According to ωB97X-D3(BJ), the reactant complex of the gas-phase reaction Hf(CH3O)3Cp + Si(NH2)4 → Hf(NHSi(NH2)3)(CH3O)2Cp + CH3OH (singlet; second reactant: a molecular model of an amino group; surface modeled: silicon nitride) has a r_H–O (bond formed during the reaction) of 2.43 Å and a Mayer bond order for the hydrogen–oxygen bond established in the course of the reaction of 0.00.

According to DFT-r2SCAN, a Ga atom (neighbours O at 1.79, 1.83 and 1.85 Å; nearest metal Ga at 2.88 Å; 1.65 Å from the defect) at an O vacancy (charge +1; the missing O was bonded to 3 Ga; nearest metals Ga at 1.6 Å, Ga at 1.9 Å, Ga at 2.4 Å, Zn at 3.5 Å and Zn at 3.7 Å) in amorphous GaZnO_x (Ga/Zn = 1/2) (remark: a learned potential made the glass; this form is never the stable one in HSE06) has a l = 0 component of the spin population in the atom's PAW augmentation sphere of 0.047 electrons, a p spin population ρ<sub>p</sub> inside the atom's PAW sphere of 0.076 electrons and a d contribution to the atomic spin moment inside the PAW sphere of 0.014 electrons.

According to r²SCAN+rVV10, polar orthorhombic Hf<sub>0.5</sub>Zr<sub>0.5</sub>O<sub>2</sub> whose cation sites are 12.5% Gd and 6.25% Ti, with 3.12% of the O sites vacant to compensate (relaxed lattice parameters and positions (zero stress), one Hf<sub>13</sub>Zr<sub>13</sub>Gd<sub>4</sub>Ti<sub>2</sub>O<sub>62</sub> SQS, no configurational averaging) (remark: the polar phase is strongly distorted) has an ECN of Gd of 7.0, a mean bond distance of Gd to its bonded neighbours of 2.320 Å, an ECN of Hf of 6.6, a mean bond distance of Hf to its bonded neighbours of 2.129 Å, an ECN of Zr of 6.5 and a mean bond distance of Zr to its bonded neighbours of 2.142 Å.

According to r²SCAN+rVV10 on rescaled rev-vdW-DF2 geometries, the (110) face of tantalum with one magnesium atom incorporated substitutionally in its first atomic layer (remark: the same calculation in rev-vdW-DF2 missed its lab check on pure metals) has a substitutional energy of Mg at the Ta site (μ_Mg and μ_Ta from the pure solids) of -0.11 eV and a segregation energy ΔE<sub>seg</sub> referenced to a like site 4.6 Å beneath the surface (negative values favour this site) of -1.20 eV.

According to DD-PBE0, O-site F in amorphous In-Zn mixed oxide ([In]:[Zn] = 1:2) (O site, original bond lengths 1.99 Å (Zn) and 2.17, 2.19, 2.35 Å (In), Fermi energy at the CBM, relative to ½F<sub>2</sub> and ½O<sub>2</sub>) (remark: a learned potential made the glass; not checked against measurements; one site in one model) has a formation energy in charge state +1 of -1.16 eV and a formation energy in charge state -1 of 1.03 eV.

At the DFT-HSE06 level, a defect pair of a substitutional Sb dopant and a substitutional Zn dopant in silicon (Si) (charge 0, spin 1/2, about Cs symmetry, nucleus: Si with 3 Si at 2.33 to 2.36 Å and 1 Zn at 2.40 Å, with the most spin, mean of 2 alike) (remark: probably depends on the cell's size; the isotropic part lacks core polarization) shows a smallest-magnitude principal value of the ²⁹Si hyperfine tensor of -35.5 MHz, a median-magnitude eigenvalue of A(²⁹Si) of -36.6 MHz and a ²⁹Si HF tensor principal value A<sub>ii</sub> (largest in magnitude) of -105 MHz.

At the RPBE//rev-vdW-DF2 level, the reaction Mo((CH3)3CN)2(N(CH3)2)2* + H* → Mo((CH3)3CN)2(N(CH3)2)* + HN(CH3)2* on Si-terminated tetragonal MoSi2(112) (remark: the barrier may be far too high, as the path may not begin at the reactant's lowest pose) shows an activation barrier with respect to the separately adsorbed reactants of 1.57 eV.

According to DFT-PBEsol, the non-polar Pbcn phase of HfO<sub>2</sub> with 3.12% of the cations replaced by Sr and 1.56% of the O sites vacant for charge compensation (relaxed lattice parameters and positions (zero stress), one Hf<sub>31</sub>SrO<sub>63</sub> SQS, no configurational averaging) (remark: not checked against measurements) has a total energy difference with respect to the polar Pca2_1 polymorph of 76.5 meV per formula unit.

According to RPBE, S replacing Al at the coincidence heterointerface of NiAl(110) and the Si-terminated (111) face of 3C-SiC (1.16 nm² of interface per solute atom, surface cell ratio 10:14, relative rotation 10.9°, residual SiC strain 1.4% / -0.6%) (remark: the same calculation in r2SCAN missed its lab check; an idealized interface, with no sites tried inside the SiC; includes a transfer of charge that parted faces wouldn't have) has a Rice-Wang strengthening energy per solute atom (positive = strengthening, negative = embrittling), solute remaining on the SiC surface of -1.12 eV.

According to PBEsol ΔSCF on r²SCAN+rVV10 geometries, an F atom (in C4F5; bonded to C, and to Ti of the surface) of reacted hexafluorobutadiene (split into C4F5 (on Ti) and F (on Ti)) on bare TiN(100) (coverage 0.86 per nm²) (remark: its lab check passed, but had no case like this; other products may be lower) has a F 1s BE (vs. E<sub>F</sub>, one-point calibration to experiment) of 687.37 eV.

At the r²SCAN+rVV10//rev-vdW-DF2 level, SiCl<sub>2</sub>F<sub>2</sub>* → SiClF<sub>2</sub>* + Cl* on the Si-terminated NbSi<sub>2</sub>(10-12) surface (remark: the same calculation in rev-vdW-DF2 missed its lab check) shows an energy barrier for the surface reaction from the adsorbed initial state of 0.47 eV and a transition-state energy relative to the gas-phase reactant of 0.12 eV.

According to optB88-vdW//rev-vdW-DF2, adsorbed Ir(C<sub>2</sub>H<sub>4</sub>)(CO)<sub>3</sub> on Al/Ir-terminated IrAl(110) (remark: the same calculation in rev-vdW-DF2 missed its lab check) has a formation energy taking Ir(s), CH<sub>4</sub>(g), H<sub>2</sub>O(g) and H<sub>2</sub>(g) as the reference states of 4.91 eV.

At the r²SCAN+rVV10 level, the reaction F(g) → F(surface) on F adsorbed on clean Ir(111), coverage 7.9 nm⁻² (cell area 0.76 nm²) (remark: this method missed its lab check) shows a mean reaction energy between zero coverage and this coverage of -3.49 eV.

At the r²SCAN+rVV10 level, 1H-MoS<sub>2</sub> monolayer, free-standing, with two side-by-side S vacancies in the upper S plane and one Au atom (deposited from above, final relaxed position) (remark: this method missed its lab check) shows a h above the central plane of the sheet of 1.94 Å.

At the r²SCAN on HSE06 geometries level, interstitial Ta in monoclinic HfO2 (P21/c) (charge -2, spin 1/2, about C1 symmetry, nucleus: O with 4 Hf at 2.15 to 2.27 Å and 1 Ta at 2.22 Å, 2.22 Å from the atom with the most spin) (remark: this charge is never the stable one) shows a net spin within the atom's Voronoi cell of 0.035 electrons.

According to r²SCAN with HSE06 band edges, a C-on-O substitution in tetragonal PTO (at the 2c position, 2 × Ti at ⟨d⟩ = 1.97 Å) (remark: such peaks were too low in GaN) has a photoluminescence peak energy for radiative recombination of a conduction-band electron with the defect in charge state -1 of 0.81 eV.

At the DFT-HSE06 level, a Pt-on-Al substitution in aluminum nitride (AlN) (minimum-energy configuration at every charge state) (remark: not checked against measurements) shows a transition level ε(+/0) measured from the VBM of 1.64 eV, a dε(+1/0)/dP, referenced to the VBM of 14 meV/GPa and a pressure coefficient of the depth of the (+1/0) charge transition level below the conduction band edge of 30 meV/GPa.

According to r²SCAN + transition-state theory, H interstitial in an amorphous In-Zn mixed oxide (In:Zn = 1:5 by moles of metal) (150-atom cell, configuration 3) (remark: a learned potential made the glass; the activation energy is too high, to judge by measurements) has a log₁₀(D / cm² s⁻¹) in charge state +1 at 100 °C of -16.3, a log₁₀(D / cm² s⁻¹) in charge state +1 at 200 °C of -13.1, a log₁₀(D / cm² s⁻¹) in charge state +1 at 300 °C of -11.1 and a log₁₀(D / cm² s⁻¹) in charge state +1 at 400 °C of -9.7.

According to rev-vdW-DF2, adsorbed CH<sub>3</sub>CH<sub>2</sub>OH on W(110) has a nearest-neighbour O_ads–W_surf distance of 2.22 Å, an intra-adsorbate C–H bond length of 1.10 Å, a carbon–carbon bond length in the adsorbate of 1.51 Å, an intra-adsorbate C–O bond length of 1.46 Å and an intra-adsorbate O–H bond length of 0.98 Å.

At the HSE06 on r²SCAN geometries level, an O atom (neighbours In at 2.14 Å (which has 5 O), In at 2.22 Å (5 O), In at 2.32 Å (4 O), In at 2.33 Å (6 O); 2.74 Å from the defect) at an O vacancy (charge +1; the missing O was bonded to 1 In and 3 Zn; nearest metals In at 2.1 Å, Zn at 2.2 Å, Zn at 2.5 Å, Zn at 2.7 Å and Zn at 3.3 Å) in amorphous In-Ga-Zn oxide (In:Ga:Zn = 3:1:1) (remark: a learned potential made the glass; it may ionize in a larger cell; this form is never the stable one in HSE06) shows a l = 0 component of the spin population in the atom's PAW augmentation sphere of 0.014 electrons and a p spin population ρ<sub>p</sub> inside the atom's PAW sphere of 0.038 electrons.

According to scalar-relativistic Hartree-Fock, a free pair of neutral tellurium and rhenium atoms (lowest-lying state found, measured from the free-atom dissociation limit) (remark: not checked against measurements) has an E<sub>int</sub> at R = 0.4 Å of 8446.9 eV, an E<sub>int</sub> at R = 0.45 Å of 5852.5 eV, an E<sub>int</sub> at R = 0.5 Å of 4191.8 eV, an E<sub>int</sub> at R = 0.6 Å of 2311.3 eV, an E<sub>int</sub> at R = 0.7 Å of 1330.7 eV and an E<sub>int</sub> at R = 0.8 Å of 790.6 eV.

According to DFT (LDA), polar orthorhombic ZrO<sub>2</sub> whose cation sites are 6.25% Y and 6.25% Sc, with 3.12% of the O sites vacant to compensate (relaxed lattice parameters and positions (zero stress), one Zr<sub>28</sub>Y<sub>2</sub>Sc<sub>2</sub>O<sub>62</sub> SQS, no configurational averaging) (remark: not checked against measurements; a more distorted form of the stress-free polar phase is lower) has a cell parameter a of 5.198 Å, a b lattice parameter of 5.031 Å and a cell length c of 5.070 Å.

According to DFT-PBEsol, rock-salt HgTe (Fm-3m) (r2SCAN structure) (remark: without dispersion, so weakly bound layers or chains may lie too far apart; the lattice has imaginary phonons at 295 K in one or more functionals) has a ballistic conductance per unit area across the (001) plane of 0.629 ×10¹⁵ S/m², a ballistic conductance per unit area across the (110) plane of 0.701 ×10¹⁵ S/m² and a ballistic conductance per unit area across the (111) plane of 0.719 ×10¹⁵ S/m².

According to DFT-PBEsol, C on As's site in zinc-blende InAs (F-43m) (charge -1) (remark: the host's gap nearly or wholly closes in this functional) has an isotropic on-site force constant of C of 11.7 eV/Å².

According to r²SCAN+rVV10, the band of the bend of OH bonded to three In (the lower in wavenumber of 2 such; 3 modes per cell) at the reacting site after the step O-H* + HfCl4 → O-HfCl3* + HCl on hydroxylated bixbyite In<sub>2</sub>O<sub>3</sub>(111) slab carrying 3.4 bridge-bonded OH per nm² (simulation cell of 1.8 nm²) (remark: such values missed their lab check in r2SCAN+rVV10; the product may have lower forms) has a lowest harmonic frequency in the band of 720 cm⁻¹ and a highest harmonic normal-mode frequency within the band of 771 cm⁻¹.

At the rev-vdW-DF2//r²SCAN+rVV10 level, the reaction MoO2Cl2 → MoO2Cl* + Cl* at a full inhibitor layer of aniline (bound by aniline → aniline*; 1.8 per nm²) on clean (111) surface of platinum (supercell area of 1.67 nm²) (remark: not checked against measurements; an unconfirmed saddle) shows a transition-state energy referenced to the reactants at infinite separation of -1.22 eV and a TS energy on the inhibited surface relative to that on the uninhibited surface, each at its best site of -0.13 eV.

According to r²SCAN+rVV10, the clean rutile TiO<sub>2</sub>(110) surface after O → 2 Br exchange at 3.5 O sites per nm² (cell area 1.15 nm²) (remark: sensitive to the slab's thickness) has a change in the vacuum level from the unmodified surface, with potentials aligned deep in the slab of 0.86 eV.

According to r²SCAN+rVV10, B-doped wurtzite AlN with B on 4.17% of cation sites (relaxed lattice parameters and positions (zero stress), one Al<sub>46</sub>B<sub>2</sub>N<sub>48</sub> SQS, no configurational averaging) has a volumetric mass density of 3.294 g/cc, an effective polar phonon frequency perpendicular to c of 674 cm⁻¹ and an effective polar phonon frequency parallel to c of 625 cm⁻¹.

According to r²SCAN ΔSCF on r²SCAN+rVV10 geometries, an N atom (in a molecule with no bond to the surface; bonded to 2 C and Zr; one of 4 alike) of intact adsorbed Zr(NMe2)4 on amorphous SiO<sub>2</sub> surface with Si-CH<sub>3</sub> species at an areal density of 4.1 nm⁻² (surface coverage 0.69 nm⁻²) (remark: its lab check passed, but had no case like this; one small patch, and a learned potential made the glass) has a N 1s core ionization energy (relative to the vacuum level of the surface with no adsorbate, calibrated using one experimental peak) of 402.17 eV.

According to ωB97M-V//ωB97X-D3(BJ), the gas-phase fragmentation of SiF<sub>3</sub>(OAc)⁺ to F⁺ and neutral SiF<sub>2</sub>(OAc) (remark: not checked against measurements) has a dissociation energy (T = 0 K) of 13.74 eV.

At the r²SCAN-D4//ωB97X-D3(BJ) level, the FeF<sub>2</sub>(CO)<sub>2</sub>⁻ + CO channel of dissociative attachment to FeF<sub>2</sub>(CO)<sub>3</sub> in the gas phase (remark: not checked against measurements; a ground state's spin is unsure) shows a reaction threshold energy from thermochemistry at 0 K of -2.30 eV.

At the DFT-PBEsol level, N migration by the interstitial mechanism in cubic BAs (F-43m) (path: the lowest for long-range travel, charge -1) (remark: a rival form or path lies close; not checked against measurements) shows a volume of migration, defined as +∂E<sub>m</sub>/∂p of 0.9 Å³, a strain derivative of the migration barrier for biaxial strain in the (001) plane (tensile positive), minimum over orientations of -30 meV/%, a highest slope of migration energy vs. tensile biaxial strain in the (001) plane among hop orientations of -3 meV/%, a smallest signed change in migration barrier per unit tensile strain over all orientations, uniaxial stress along [110] of -119 meV/% and a maximum strain derivative of the migration barrier over orientations, uniaxial stress along [110] (tensile strain positive) of 89 meV/%.